First-principles data

According to HSE06-D3(BJ)//r²SCAN+rVV10, the reaction Hacac → acac* + H* (by O-H scission, opening one of the surface's Si-N bonds; Hacac = acetylacetone (enol)) on amorphous Si3N4 with surface densities of 4.3 NH2 and 4.3 NH per nm² (1.16 nm² supercell) (remark: not checked against measurements; its edge-sharing tetrahedra may be unusually reactive; one patch of a glass that a learned potential made; the slab has a lower form) has a ΔE_rxn (separated reactants → adsorbed products) of -0.65 eV.
According to PBE0-D3(BJ) on r²SCAN+rVV10 geometries, the reaction Si-O + HCl → Si-Cl + H-O of one molecule with one Si-O bond in phosphosilicate glass with one P to eight Si (modelled as Si32P4O74) (at one 1.63 Å bond picked as typical, with the attacked Si bonded to 4 O, and the leaving O to 2 Si at an angle of 156° to the bond) (remark: the same calculation in r2SCAN+rVV10 missed its lab check on reaction energies; the glass is a bond-switching model) has a reaction energy relative to the gas-phase molecule and the pristine glass (negative = exothermic) of 0.59 eV.